DFT results

r²SCAN run on non-crystalline In–Ga–Zn oxide with [In]:[Ga]:[Zn] = 1:1:2, O atom (bonded to 1 In, 1 Ga and 2 Zn; 3.60 Å from the defect) at an O vacancy holding one H (charge -1; as H on metal; the missing O was bonded to 1 In and 3 Zn; nearest metals Zn at 1.7 Å, In at 1.8 Å, Zn at 2.2 Å, Zn at 2.5 Å and Zn at 3.5 Å) (remark: not checked against measurements; a learned potential made the glass; it may ionize in a larger cell; metals trap two of the electrons, and in HSE06 such forms are almost never as stable as charge +1; without the cell's charged background, about 0.2 eV higher per unit of positive charge; with the core hole its sign may differ) finished: initial-state O 1s binding-energy shift (relative to its element's mean in the defect-free film) = 0.33 eV, initial-state O 1s binding-energy shift (relative to the same atom without the defect) = 0.15 eV
r²SCAN+rVV10 run on pristine tantalum (110) substrate, surface Ta atom (bonded to 10 Ta, and to Cl of the adsorbate; level with the adsorbate-free surface's top heavy atom; one of 7 alike) beside reacted MoCl5 (split into Mo (on Ta) and 5 × Cl (on Ta)), θ = 0.81 nm⁻² (remark: other products may be lower) finished: shortest bond length Ta-Ta = 2.72 Å, longest bond length Ta-Ta = 3.34 Å, bond length Ta-Cl (to the adsorbate) = 2.52 Å
r²SCAN run on Ru (Fm-3m, No. 225), under [211] uniaxial tensile stress finished: transverse strain (along [01-1], at 1% tensile strain) = -0.3 %, transverse strain (along [01-1], at 2.5% tensile strain) = -0.8 %, transverse strain (along [01-1], at 5% tensile strain) = -1.4 %
r²SCAN on r²SCAN+rVV10 geometries run on bare β-Si3N4(0001), C atom (in C4H10AlO; bonded to H, O and 2 C) of the adsorbed product of the step AlMe2(OiPr) → AlMe(OiPr)* + Me*, coverage 0.67 per nm² (remark: the surface is metastable, as it has a lower form; the product may have lower forms) finished: Bader charge of C (ground state) = 0.39 e, Bader charge of C (with the core hole, counting its charge) = -0.63 e, adsorbate's gain of Bader electrons with the core hole (which overstates the charge transfer) = 0.16
r²SCAN+rVV10 run on a parallel bilayer of CdI2-type PbBr2 in AbC BcA stacking, sites lettered from the bottom, anions in capitals (remark: not checked against measurements) finished: energy relative to AbC AbC stacking = -4.05 meV per unit cell
HSE06 on r²SCAN geometries run on amorphous In-Ga-Zn oxide (In:Ga:Zn = 1:2:1), Ga atom (bonded to 4 O; to 5 O without the defect; 2.07 Å from the defect) at an O vacancy with two H 2.2 and 4.7 Å away (charge +2; as one H on metal and a hydroxyl; the missing O was bonded to 2 In, 1 Ga and 1 Zn; the metals nearest to the vacant site are Zn at 2.0 Å, Ga at 2.1 Å, In at 2.5 Å, In at 2.9 Å and Ga at 3.2 Å) (remark: such values missed their lab check; a learned potential made the glass) finished: quadrupole coupling C_Q of ⁷¹Ga = 14.1 MHz
r²SCAN run on near-interfacial V_O defect with one S atom added, a-SiO2 on a-InGaZnO4, in the amorphous InGaZnO4, 0.7 Å away from interface 2 (remark: one site in one model; not checked against measurements) finished: binding energy (positive if bound) relative to a free S atom (charge +1 before and after) = 4.34 eV, binding energy (positive if bound) relative to a free S atom (charge 0 before and after) = 4.78 eV
rev-vdW-DF2 run on Q³ α-cristobalite SiO2(101) surface (4.9 SiOH nm⁻²), band of the Si-O stretch of OH bonded to Ga and Si (one mode per cell) at the reacting site after the step O-H* + GaMe3 → O-GaMe2* + CH4, 1.6 nm² supercell (remark: not checked against measurements; the product may have lower forms) finished: infrared intensity (per cell, field normal to the surface) = 45 km/mol
ωB97X-D3(BJ) run on gas-phase ligand exchange MoHCp(CO)3 + Zn(C2H5)2 → Mo(C2H5)Cp(CO)3 + ZnH(C2H5) finished: Mo-H distance (reacting bond in the first reactant) = 1.70 Å, Mo-H Mayer bond order (reacting bond in the first reactant) = 0.72, Hirshfeld charge on the Mo in the first reactant = 0.30 e, Zn-C distance (reacting bond in the second reactant) = 1.96 Å, Zn-C Mayer bond order (reacting bond in the second reactant) = 0.97, Hirshfeld charge on the Zn in the second reactant = 0.48 e
TASK on r²SCAN geometries run on cubic BN (F-43m) with Se on 6.25% of the N sites (5.3×10²¹ cm⁻³), periodic array of neutral dopants, at the undoped r2SCAN lattice, no spin-orbit coupling (remark: not checked against measurements) finished: shift of the valence band edge on doping (aligned at the host's cores) = 0.369 eV, spectral weight kept by the valence band edge = 82 %, share of the valence band edge on Se = 16 %, shift of the conduction band edge on doping (aligned at the host's cores) = -0.460 eV, spectral weight kept by the conduction band edge = 97 %, share of the conduction band edge on Se = 11 %
PW6B95-D3(BJ)//ωB97X-D3(BJ) run on SiF2(CH3)2···Al(CH3)2F product complex formed by gas-phase ligand exchange between SiF3CH3 and Al(CH3)3, singlet state (remark: not checked against measurements) finished: enthalpy at 298 K relative to the separated reactants = -110.2 kJ/mol
RPBE//rev-vdW-DF2 run on surface reaction cyclo[C(CH2CH3)CH2CH2CH2CH](ads) → cyclo[C(CH2CH3)CH2CH2CHCH](ads) + H(ads) on CoSi2(110) with mixed Co/Si termination finished: energy of the transition state relative to the gas-phase reactant = 1.09 eV